Simulation summary

PET-OMAD-S (machine-learned potential) gives Sn$_4$Ge$_9$Si$_3$ (space group P3m1, trigonal) (+1.5% uniaxial deformation along [0001]) a strain energy per atom of 1.839 meV/atom and a longitudinal stress in uniaxial tension (+) or compression (−) of 1.563 GPa. GFN1-xTB (tight binding) predicts that a sheet of W2Se3S (+2% biaxial strain in its plane) has a strain energy per atom of 9.388 meV/atom and a mean in-plane 2D stress (positive = tensile) of 2.350 N/m. r²SCAN gives Sr$_3$ZrTi$_2$O$_9$ (space group P4/mmm, tetragonal) (-1% (110) biaxial strain) a strain energy per atom of 3.171 meV/atom and a mean in-plane stress σ$_∥$ (positive = tensile) of -3.753 GPa. rev-vdW-DF2 gives Sc2Ge2Te5 (space group P-3m1) (+1.6% biaxial strain in the (0001) plane) a strain energy per atom of 3.532 meV/atom and a mean in-plane stress σ$_∥$ (positive = tensile) of 1.251 GPa. r²SCAN gives NiCu (space group I41/amd) (+2.25% biaxial strain in the (001) plane) (remark: doubtful: it includes the strain energy of another functional's geometry) a strain energy per atom of 9.737 meV/atom. PBEsol predicts that a sheet of antimony triiodide (biaxial in-plane strain ε = -0.8%) has a strain energy per atom of 0.554 meV/atom and a mean in-plane 2D stress (positive = tensile) of -0.147 N/m. MACE-MPA-0 (machine-learned potential) predicts that Mn3Fe3Sn2 (space group P-6m2) (+1.5% biaxial strain in the (0001) plane) has a strain energy per atom of 3.759 meV/atom and a mean in-plane stress σ$_∥$ (positive = tensile) of 2.678 GPa. PET-MAD-S 1.6 (machine-learned potential) gives ThCr2Si2-type SrPd$_2$Sb$_2$ (-0.75% (001) biaxial strain) a strain energy per atom of 0.700 meV/atom and a mean in-plane stress σ$_∥$ (positive = tensile) of -0.626 GPa. SevenNet-l3i5 (machine-learned potential) gives GeSi2O6 (space group C2) (+1.2% biaxial strain in the (001) plane) a strain energy per atom of 0.884 meV/atom and a mean in-plane stress σ$_∥$ (positive = tensile) of 0.854 GPa. PBE predicts that chalcopyrite magnesium silicon nitride (-1.6% uniaxial deformation along [001]) has a strain energy per atom of 0.721 meV/atom and a longitudinal stress in uniaxial tension (+) or compression (−) of -1.261 GPa. r²SCAN gives In$_4$Sb$_3$I$_3$ (space group P2/m, monoclinic) (-1.5% (001) biaxial strain) (remark: doubtful: it includes the strain energy of another functional's geometry) a strain energy per atom of 9.416 meV/atom. PET-OMat-S (machine-learned potential) gives Li$_4$PCl (space group R-3m, rhombohedral) (-1.5% (0001) biaxial strain) a strain energy per atom of 2.135 meV/atom and a mean in-plane stress σ$_∥$ (positive = tensile) of -1.283 GPa. SevenNet-l3i5 (machine-learned potential) predicts that CdZnSn$_2$O$_6$ (space group R3, rhombohedral) (+2.25% shear deformation between [1-100] and [0001]) has a strain energy per atom of 0.418 meV/atom and a shearing stress of 0.467 GPa. LDA gives a sheet of ScSbSeTe$_2$ (biaxial in-plane strain ε = +2%) a strain energy per atom of 6.399 meV/atom and a mean in-plane 2D stress (positive = tensile) of 1.718 N/m. MACE-MPA-0 (machine-learned potential) predicts that InBN$_2$ (space group Cm, monoclinic) (+1% uniaxial deformation along [010]) has a strain energy per atom of 1.525 meV/atom and a longitudinal stress in uniaxial tension (+) or compression (−) of 4.108 GPa. PW91 gives MgZn$_3$O$_4$ (space group Cm, monoclinic) (+2% uniaxial deformation along [001]) a strain energy per atom of 1.517 meV/atom and a longitudinal stress in uniaxial tension (+) or compression (−) of 2.103 GPa. PBE+D3 gives cubic CsPbF3 (space group Pm-3m) (+1.5% biaxial strain in the (001) plane) a strain energy per atom of 3.012 meV/atom and a mean in-plane stress σ$_∥$ (positive = tensile) of 1.339 GPa. PET-MAD-S 1.6 (machine-learned potential) gives sanmartinite (zinc tungstate) (+1.5% shear deformation between [100] and [010]) a strain energy per atom of 0.076 meV/atom and a shearing stress of 0.235 GPa. PET-OMat-S (machine-learned potential) predicts that MnFe$_7$ (space group P2/m, monoclinic) (+1% (001) biaxial strain) has a strain energy per atom of 2.014 meV/atom and a mean in-plane stress σ$_∥$ (positive = tensile) of 2.817 GPa. Tersoff (force field) gives Si$_7$C (space group C2/m, monoclinic) (+1.5% (001) biaxial strain) a strain energy per atom of 5.020 meV/atom and a mean in-plane stress σ$_∥$ (positive = tensile) of 3.096 GPa. PET-OMat-S (machine-learned potential) predicts that Mn$_6$SnBi (space group P-6m2, hexagonal) (-1% (11-20) biaxial strain) has a strain energy per atom of 3.221 meV/atom and a mean in-plane stress σ$_∥$ (positive = tensile) of -3.703 GPa. Stillinger-Weber (force field) predicts that HgZn2S3 (space group P3m1) (-0.5% biaxial strain in the (0001) plane) has a strain energy per atom of 0.423 meV/atom and a mean in-plane stress σ$_∥$ (positive = tensile) of -0.629 GPa. rigid-ion Morse (force field) gives Ba$_2$ZrSnO$_6$ (space group P4/mmm, tetragonal) (+1% (001) biaxial strain) a strain energy per atom of 3.147 meV/atom and a mean in-plane stress σ$_∥$ (positive = tensile) of 3.405 GPa. PBE+D3(BJ) gives SrSnO3 (space group Imma) (+0.75% biaxial strain in the (001) plane) a strain energy per atom of 1.184 meV/atom and a mean in-plane stress σ$_∥$ (positive = tensile) of 1.805 GPa.